First-principles data

LDA predicts that a nitrogen-on-oxygen substitution (N_O) (next to 2 Ti) in ordered Hf0.5Ti0.5O2 in Pmc2_1 (with 12.5% nitrogen) has a total magnetic moment per cell of 1 Bohr magnetons and a largest single-site spin moment (m_max) of 0.269 Bohr magnetons.